| crystal | case | method | remark | result |
|---|---|---|---|---|
| gaseous MoEtCl4 | name: tetrachloro(ethyl)molybdenum | binary-encounter-Bethe (BEB) theory on G0W0 levels//ωB97X-D3(BJ) | not checked against measurements | σ_max (total electron-impact ionization) 25.0 Å²; electron energy at the ionization cross section maximum 70 eV |
| gaseous YO(OH) | name: hydroxooxoyttrium | binary-encounter-Bethe (BEB) theory on G0W0 levels//ωB97X-D3(BJ) | not checked against measurements | σ_max (total electron-impact ionization) 9.97 Å²; electron energy at the ionization cross section maximum 78 eV |
| gaseous MoO(NMe2)2 | name: bis(dimethylamido)oxomolybdenum | binary-encounter-Bethe (BEB) theory on G0W0 levels//ωB97X-D3(BJ) | not checked against measurements | σ_max (total electron-impact ionization) 24.8 Å²; electron energy at the ionization cross section maximum 74 eV |
| gaseous Zr(SH) | name: (sulfanyl)zirconium | binary-encounter-Bethe (BEB) theory on G0W0 levels//ωB97X-D3(BJ) | not checked against measurements; a ground state's spin is unsure | σ_max (total electron-impact ionization) 12.2 Å²; electron energy at the ionization cross section maximum 51 eV |
| gaseous SnF2I | name: difluoroiodotin | binary-encounter-Bethe (BEB) theory on G0W0 levels//ωB97X-D3(BJ) | this method missed its lab check | σ_max (total electron-impact ionization) 10.6 Å² |
| gaseous CoO(OH)2 | name: dihydroxooxocobalt | binary-encounter-Bethe (BEB) theory on G0W0 levels//ωB97X-D3(BJ) | not checked against measurements | σ_max (total electron-impact ionization) 8.94 Å²; electron energy at the ionization cross section maximum 106 eV |
| gaseous SnFI3 | name: fluorotriiodotin | binary-encounter-Bethe (BEB) theory on G0W0 levels//ωB97X-D3(BJ) | this method missed its lab check | σ_max (total electron-impact ionization) 20.0 Å² |
| gaseous nPrSH | name: 1-propanethiol | binary-encounter-Bethe (BEB) theory on G0W0 levels//ωB97X-D3(BJ) | this method missed its lab check | σ_max (total electron-impact ionization) 13.2 Å² |
| gaseous Al(NH2)2 | name: diamidoaluminium | binary-encounter-Bethe (BEB) theory on Hartree-Fock orbitals with an ωB97M-V threshold | this method missed its lab check | σ_max (total electron-impact ionization) 8.40 Å² |
| gaseous TaO(OMe) | name: methoxooxotantalum | binary-encounter-Bethe (BEB) theory on G0W0 levels//ωB97X-D3(BJ) | not checked against measurements; spin-contaminated | σ_max (total electron-impact ionization) 11.8 Å²; electron energy at the ionization cross section maximum 74 eV |
| gaseous AlMe3(py) | name: trimethyl(pyridine)aluminium | binary-encounter-Bethe (BEB) theory on G0W0 levels//ωB97X-D3(BJ) | this method missed its lab check | σ_max (total electron-impact ionization) 26.8 Å² |
| gaseous GeCl(OEt) | name: chloro(ethoxo)germanium | binary-encounter-Bethe (BEB) theory on G0W0 levels//ωB97X-D3(BJ) | this method missed its lab check | σ_max (total electron-impact ionization) 14.5 Å² |
| gaseous Mo(NtBu)2Cl2 | name: bis(tert-butylimido)dichloromolybdenum | binary-encounter-Bethe (BEB) theory on G0W0 levels//ωB97X-D3(BJ) | not checked against measurements | σ_max (total electron-impact ionization) 39.1 Å²; electron energy at the ionization cross section maximum 72 eV |
| gaseous InBr3(NHMe2) | name: tribromo(dimethylamine)indium | binary-encounter-Bethe (BEB) theory on G0W0 levels//ωB97X-D3(BJ) | this method missed its lab check | σ_max (total electron-impact ionization) 25.1 Å² |
| gaseous ZnCpCl | name: chloro(cyclopentadienyl)zinc | binary-encounter-Bethe (BEB) theory on Hartree-Fock orbitals with an ωB97M-V threshold | this method missed its lab check | σ_max (total electron-impact ionization) 15.8 Å² |
| gaseous Pd(OH)(Me-amd) | name: (N,N'-dimethylacetamidinato)(hydroxo)palladium | binary-encounter-Bethe (BEB) theory on G0W0 levels//ωB97X-D3(BJ) | not checked against measurements | σ_max (total electron-impact ionization) 24.8 Å²; electron energy at the ionization cross section maximum 78 eV |